Simulation summary

wurtzite aluminum nitride in P6$_{3}$mc, #186, C$_\text{N}$–Zn$_\text{Al}$
functional: HSE06 hybrid DFT
remark: C_N–Zn_Al(+4) can rearrange into a lower defect; C_N–Zn_Al(+4) may not be converged; shallow levels aren't counted
highest stable q: 4 e

α-magnesium nitride, point defect V$_\text{N}$, crystallographic site 8a located at 0, 0, 0
functional: DD-RSH-CAM
(3+/2+) charge transition level above the VBM: 0.70 eV
(3+/2+) charge transition level below the CBM: 2.64 eV
(2+/+) charge transition level above the VBM: 1.41 eV
(2+/+) charge transition level below the CBM: 1.93 eV
(+/0) charge transition level above the VBM: 3.31 eV
(+/0) charge transition level below the CBM: 0.03 eV

HfCr$_{2}$(110) surface in Fd$\bar{3}$m, #227, a half-occupied layer of Cr termination above HfCr
functional: r2SCAN meta-GGA
E$_{surf}$: 2.24 J m-2

Aurivillius-phase barium bismuth niobate
functional: r2SCAN meta-GGA
formation energy per atom: -2.45 eV atom⁻¹